{"formula": "bare Co(0001)", "case": "ordered monolayer of the carboxylic acid C12H24O3 (R-COOH → RCOO* + ½ H2, R = 11-hydroxyundecyl), 4.76 molecules per nm², 1 per cell", "xc": "r²SCAN+rVV10 on rev-vdW-DF2 geometries", "remark": "not checked against measurements; uncertain by about 0.2 μB", "change in the ferromagnetic slab's spin moment on coating [μB per molecule]": 0.2}